Calculated properties

r²SCAN+rVV10 predicts that Ge(111) covered by MgI2(0001), lattice match 2 has an ideal work of separation (W_sep) of 0.253 J m⁻², a d_min (film–substrate) of 3.64 Å and a dipole-induced potential shift at the interface of -0.565 eV.
r²SCAN+rVV10 gives LaN(100) covered by HfIr3(100) (remark: this method failed a lab check: work of separation) an ideal work of separation (W_sep) of 3.15 J m⁻².
r²SCAN+rVV10 predicts that Sb(0001)/CeO2(111) (fluorite type) (remark: this method failed a lab check: a work of adhesion's change between two substrates) has a separation work of 0.330 J m⁻², an adhesion work (no more than twice the surface energy of the metal) of 0.332 J m⁻² and an angle of contact of 83.9 deg.
r²SCAN+rVV10 gives ZnO(10-10) covered by MgPdF6(01-12) an ideal work of separation (W_sep) of 0.725 J m⁻², a d_min (film–substrate) of 1.98 Å and a dipole-induced potential shift at the interface of 1.26 eV.
r²SCAN+rVV10 gives Ag2O3(010) covered by AlSb(110) an ideal work of separation (W_sep) of 6.44 J m⁻², a d_min (film–substrate) of 1.68 Å and a dipole-induced potential shift at the interface of -1.45 eV.
r²SCAN+rVV10 predicts that CaSe(100) covered by Ag2F(10-10) (remark: this method failed a lab check: work of separation) has an ideal work of separation (W_sep) of 1.20 J m⁻².
r²SCAN+rVV10 predicts that P4/mmm TiAl(110) on I4/mcm Cr5B3(112), fit 2 has an ideal work of separation (W_sep) of 4.22 J m⁻², a d_min (film–substrate) of 2.10 Å and a ΔΦ (TiAl relative to Cr5B3) of -0.814 eV.
r²SCAN+rVV10 predicts that Fm-3m YP(100) on P63/mmc MgMoN2(10-12) (remark: this method failed a lab check: work of separation) has an ideal work of separation (W_sep) of 1.63 J m⁻².
r²SCAN+rVV10 predicts that HgF2(110) covered by ScAl3(100), lattice match 3 (remark: this method failed a lab check: work of separation) has an ideal work of separation (W_sep) of 4.11 J m⁻².
r²SCAN+rVV10 predicts that ZnSiO3(110) covered by Nd2O2Se(0001) has an ideal work of separation (W_sep) of 1.31 J m⁻², a d_min (film–substrate) of 1.91 Å and a dipole-induced potential shift at the interface of -1.92 eV.
r²SCAN+rVV10 gives R-3m PtCoO2(01-12) on I41/amd LuVO4(100) (remark: this method failed a lab check: work of separation) an ideal work of separation (W_sep) of 1.24 J m⁻².
r²SCAN+rVV10 gives Pb(111)/TiN(110) (rock salt type) a separation work of 1.65 J m⁻², an adhesion work (no more than twice the surface energy of the metal) of 0.931 J m⁻², an angle of contact of 0 deg and an interfacial distance of 2.44 Å.